{"formula": "InGaAl4As6", "sg": "P3m1", "case": "neutral As vacancy (site 3 of 6), 48-atom cell", "xc": "DFT-r2SCAN", "mean outward relaxation of the nearest neighbours around the defect [angstrom]": -0.173, "displacement d_max of the most displaced host atom [angstrom]": 0.434}
{"formula": "La₄Hf₃O₁₂", "sg": "R-3", "xc": "MACE-MPA-0 (machine-learned potential)", "atomic volume [Å³ per atom]": 13.8}
{"formula": "BaSrCdPBi (100) surface", "sg": "Cmc2₁", "case": "d_slab = 6.9 Å", "xc": "vdW-DF-cx", "remark": "doubtful: it includes the strain energy of another functional's geometry", "surface formation energy [J m-2]": 0.85}
{"formula": "Mn₃Fe₄ (110) surface", "sg": "C2/m", "case": "d_slab = 3.8 Å", "xc": "MEAM (force field)", "surface formation energy [J m-2]": 1.95}
{"formula": "HfWO4", "sg": "I41md", "case": "(110) surface, 4.8 Å film", "xc": "DFT-HSE06", "calculated band-gap energy [eV]": 1.15}
{"formula": "HfNbPtS₆", "sg": "P3m1", "case": "V_{S}⁰ (site 3 of 6), calculated in a cell of 36 atoms", "xc": "r²SCAN+D3(BJ)", "mean outward relaxation of the nearest neighbours around the defect [angstrom]": 0.358, "displacement d_max of the most displaced host atom [angstrom]": 0.397}
{"formula": "zinc-blende AlAs", "sg": "F-43m", "case": "Pb substituting for Al, 1 in 27", "xc": "DFT-r2SCAN", "remark": "doubtful", "cell spin magnetic moment [μ_B]": 0.250, "largest on-site spin moment [μ_B]": 0.026}
{"formula": "Mn₃In₂Al", "sg": "P2/m", "xc": "DFT-PBEsol", "net spin moment [μ_B/atom]": 1.30}
{"formula": "RhIr2Te6", "sg": "C2/m", "case": "Bi substituting for Te (next to 3 Ir), 4.17% Bi", "xc": "DFT-r2SCAN", "lattice constant a [angstrom]": 20.05, "b [angstrom]": 4.035, "c-axis length [angstrom]": 5.410, "average nearest-neighbor distance at the 3-coordinate dopant site [angstrom]": 2.802, "ΔV/V (per-atom volumes) [%]": 0.298}
{"formula": "FeAl₅", "sg": "I4/mcm", "case": "Hg_{Al} (2-fold site), 1/40 substitution", "xc": "DFT-HSE06", "DOS near E_F (about ±0.4 eV) [states/eV per atom]": 0.377}
{"formula": "ordered AlSiTe₀.₂₅Se₀.₇₅", "sg": "Pm", "xc": "DFT (LDA)", "remark": "doubtful: it includes the strain energy of another functional's geometry", "E_mix (ref. AlSiTe and AlSiSe, both R-3m) [meV per atom]": 4.045}
{"formula": "Pt₂Pd₂Sn", "sg": "C2/m", "xc": "PET-OMat-S (machine-learned potential)", "remark": "without LO-TO splitting", "maximum zone-center phonon frequency (no LO-TO splitting) [cm⁻¹]": 178}
{"formula": "ordered CdPbP₀.₅As₁.₅", "sg": "C2", "xc": "DFT-r2SCAN", "VRH shear modulus G [GPa]": 22.09, "aggregate Young's modulus Y (VRH) [GPa]": 57.87, "isotropic Poisson ratio (VRH)": 0.310, "polycrystalline longitudinal elastic wave velocity v_l [km s⁻¹]": 3.551, "S-wave velocity of the polycrystalline material [km s⁻¹]": 1.865, "Debye temperature (elastic) [K]": 201.6}
{"formula": "KHO", "sg": "P21/c", "case": "(010) surface, 9.8 Å film", "xc": "HSEsol", "calculated band-gap energy [eV]": 4.36}
{"formula": "K₂HgTe₂", "sg": "C2/m", "xc": "HISS", "calculated minimum direct band gap [eV]": 2.714, "direction-averaged hole mass m_h (harmonic mean) [m₀]": 1.006}
{"formula": "orthorhombic ZnSiN₂", "case": "Co_{Zn}, 1/8 substitution", "xc": "r²SCAN+rVV10", "substitutional energy [eV]": 1.15}
{"formula": "ordered InP₀.₅Sb₀.₅", "sg": "P-3m1", "xc": "PET-OMat-S (machine-learned potential)", "bulk modulus B_0 [GPa]": 50}
{"formula": "KCrS₂ (10-10) surface", "sg": "P-3m1", "case": "d_slab = 6.2 Å", "xc": "DFT-HSE06", "net spin moment [μ_B/atom]": 0.75}
{"formula": "YCoGa", "sg": "P-62m", "case": "(10-10) surface, 17.9 Å film", "xc": "HSE12s", "remark": "doubtful: it includes the strain energy of another functional's geometry", "surface formation energy [J m-2]": 1.47}
{"formula": "chalcopyrite CuAlS₂", "case": "Mo_{Al}, 1/8 substitution", "xc": "MACE-MPA-0 (machine-learned potential)", "substitutional energy [eV]": 3.19}
{"formula": "fluorite-type PtAl2", "sg": "Fm-3m", "case": "Mg substituting for Pt, 1 in 8", "xc": "DFT-r2SCAN", "lattice constant a [angstrom]": 5.966, "average nearest-neighbor distance at the 8-coordinate dopant site [angstrom]": 2.797, "ΔV/V (per-atom volumes) [%]": 3.160}
{"formula": "La3Au2As4", "sg": "C2/m", "xc": "DFT-HSE06", "DOS near E_F (about ±0.2 eV) [states/eV per atom]": 0.234}
{"formula": "ScMo2Al4", "sg": "I4/mmm", "case": "neutral Mo vacancy, 28-atom cell, from the pure elements", "xc": "DFT-r2SCAN", "E_f [eV]": 2.17}
{"formula": "NpSb", "sg": "Fm-3m", "case": "(001) surface, 9.2 Å film", "xc": "DFT-r2SCAN", "DOS near E_F (about ±0.2 eV) [states/eV per atom]": 0.939, "spin polarization around the Fermi energy [%]": 98.55, "largest on-site spin moment [μ_B]": 3.816}